Task: estimate the r²SCAN+rVV10 result for BaSF (C2/m).
Answer: bulk modulus B_0 51 GPa

Task: estimate the r2SCAN meta-GGA result for LiGdAu2P2 (P-3m1).
Answer: bulk modulus B_0 68 GPa

Q: What does r2SCAN meta-GGA give for NaCoNiAs2 (I-4m2)?
A: The bulk modulus B_0 is 64 GPa.

Task: estimate the r2SCAN meta-GGA result for TiNiP (P63/mmc) (no spin).
Answer: bulk modulus B_0 181 GPa

Task: estimate the r²SCAN+rVV10 result for RbCuO (I4/mmm).
Answer: bulk modulus B_0 33 GPa

Task: estimate the r²SCAN+U result for iron(III) tellurite (P6₃/m).
Answer: bulk modulus B_0 30 GPa

Task: estimate the DFT (PBE) result for ReFe₃B₂ (P6/mmm).
Answer: bulk modulus B_0 303 GPa

Q: What does r²SCAN+rVV10 give for Rb₂I₃Br₃ (P2₁/m)?
A: The bulk modulus B_0 is 13 GPa.

Task: estimate the r2SCAN meta-GGA result for ScTaAl₄ (F4̄3m).
Answer: bulk modulus B_0 127 GPa

Task: estimate the r2SCAN meta-GGA result for lithium hexafluoroaurate (R3̄).
Answer: bulk modulus B_0 25 GPa

Task: estimate the DFT (PBE) result for TiNb (Pm3̄m).
Answer: bulk modulus B_0 136 GPa

Task: estimate the DFT (PBE) result for BaP₂N₄ (Ima2).
Answer: bulk modulus B_0 121 GPa